When Rb2PdCuF6 [Fm-3m] is calculated with SevenNet-l3i5 (machine-learned potential), the mean atomic volume is 15.3 A^3/atom. When hafnium vanadium silicide (HfV2Si6) [C222] is calculated with HISS, the mean atomic volume is 13.4 A^3/atom. We ran r2SCAN+SOC on CN5Nb6 [Amm2] and found that its mean atomic volume is 11.6 A^3/atom. When ordered Mg0.5Zn0.5O [P-6m2] (+2.4% uniaxial strain along [1-100]) is calculated with rigid-ion Morse (force field), the mean atomic volume is 11.0 A^3/atom. When sodium lutetium oxide (NaLuO2) [R3m] is calculated with HSE06 hybrid DFT, the mean atomic volume is 13.7 A^3/atom. When indium tin antimonide (InSnSb2) [R-3m] is calculated with GGA-PBEsol, the mean atomic volume is 27.8 A^3/atom. We ran HSE06 hybrid DFT on iron nickel arsenide (FeNiAs) [P-62m] (remark: not the ground state) and found that its mean atomic volume is 13.6 A^3/atom. When TaMnIrNi [Pmmm] is calculated with MACE-MPA-0 (machine-learned potential), the mean atomic volume is 13.9 A^3/atom.